Calculations on hole carriers in Bi8Te9 (R-3m) with HSE06 + spin-orbit coupling yield a Seebeck coefficient at 600 K (doping 1e+18 per cm³) of -12 μV/K, a Seebeck coefficient at 600 K (doping 1e+19 per cm³) of -8 μV/K, a Seebeck coefficient at 600 K (doping 1e+20 per cm³) of 16 μV/K and a Seebeck coefficient at 600 K (doping 1e+21 per cm³) of 44 μV/K.